DFT results

Cu5Pd4 (space group #71), neutral Cu antisite on the Pd site, in the copper-rich limit, using a cell of 27 atoms by HSE (remark: doubtful: it includes the strain energy of another functional's geometry) -> energy of formation -0.27 eV
GaSc3O (space group #47) by r²SCAN -> a-axis lattice constant 3.298 Å, b 4.211 Å, length of lattice vector c 6.043 Å, ρ_calc 4.363 g/cm3, nearest-neighbor distance averaged over all atoms 2.345 Å, average distance between Ga and its 16 nearest neighbours 3.243 Å
scheelite-type BaWO4 (space group I41/a), Bi substituting for W, 1 in 4 by r²SCAN (remark: doubtful) -> substitution energy 9.49 eV
K2NaLiAg4I8 (space group P222) by PBE0 -> median optical transition energy 8.126 eV
ZnMo2O4 (space group #2), neutral Zn vacancy, simulation box of 42 atoms by GGA-PBEsol (remark: doubtful: this method may have relaxed the cell to another structure than the given one) -> electronic DOS in a window of about ±0.4 eV centered on the Fermi energy 0.373 states/eV per atom
Sc4SiPS2(100) surface (space group #119), 10.5 Å thin film by r2SCAN+rVV10 -> work function φ 3.69 eV
LaBaO (space group #129), neutral O vacancy, 24-atom simulation cell, with respect to the elemental phases by GAM (remark: doubtful: it includes the strain energy of another functional's geometry) -> energy of formation 5.68 eV
Ni3Pd3Co(110) surface (space group #44), 10.6 Å thin film by GGA-PBEsol -> electronic DOS in a window of about ±0.2 eV centered on the Fermi energy 1.378 states/eV per atom, spin polarisation near the Fermi level -77.12 %, highest spin moment of any atom 2.016 μB
CaAuAgIn (space group F-43m), neutral Ca vacancy, 32-atom cell by optPBE-vdW -> electronic DOS in a window of about ±0.4 eV centered on the Fermi energy 0.418 states/eV per atom
Cu2NiPd (space group #166) by GGA-PBEsol -> bulk modulus 192 GPa
AlPtO4 (space group #109), neutral Pt vacancy, 24-atom simulation cell, with respect to the elemental phases by MS-PBEl (remark: doubtful: it includes the strain energy of another functional's geometry) -> energy of formation 7.69 eV
beta-polonium(11-20) surface, 11.9 Å thin film by GGA-PBEsol -> surface energy 0.38 J/m^2
Mo3W2Nb2(100) surface (space group #12), 5.0 Å thin film by vdW-DF-cx -> work function φ 3.72 eV
Ba2Cu2SSe2 (space group C2/m), Ni substituting for Cu, 1 in 8 by r2SCAN+rVV10 -> total spin moment per cell 1 μB, highest spin moment of any atom 0.884 μB
PdCoTi4 (space group #123), neutral Co vacancy, simulation box of 24 atoms by GGA-PBEsol -> electronic DOS in a window of about ±0.4 eV centered on the Fermi energy 0.916 states/eV per atom, spin polarisation near the Fermi level -0.27 %, total spin moment per cell 0.356 μB, highest spin moment of any atom 0.270 μB
MnNi3 (space group P63/mmc) by HSE -> theoretical energy gap 0.00 eV; vs measured: MnNi3 (ordered fcc, Pm-3m): band gap = 0 eV (metallic, no gap)
NiBa3O4 (space group #167), Na-for-Ni substitution, on 1 of 4 sublattice sites by HSE (remark: doubtful) -> theoretical maximum gap around the Fermi energy 2.246 eV
In4GaAlSb6 (space group Pmm2) by HSE03 (remark: doubtful) -> electronic DOS in a window of about ±0.4 eV centered on the Fermi energy 0.419 states/eV per atom
2H-stannic sulfide, nanosheet, 1 monolayer by rev-vdW-DF2 -> IP 6.92 eV; vs measured: SnS2 (P-3m1): ionisation energy = 6.44 eV (single crystal, 300 K, slight surface contamination, possible band bending, XPS)
Al6GaAg2 (space group #12) by r²SCAN -> minimum atomic pair distance r_min 2.807 Å
1T-niobium(IV) sulfide, Si-for-S substitution, on 1 of 18 sublattice sites by optB88-vdW -> electronic DOS in a window of about ±0.4 eV centered on the Fermi energy 0.518 states/eV per atom
In2Sc6O(111) surface (space group #225), 10.3 Å thin film by r²SCAN -> surface energy 1.30 J/m^2
Ba3Pd3Cu (space group C2/m) by MACE-MPA-0 (machine-learned potential) -> ΔHf -0.43 eV atom⁻¹
SrCaAu2Ga2 (space group P-3m1) by GGA-PBEsol -> ΔHf -0.69 eV atom⁻¹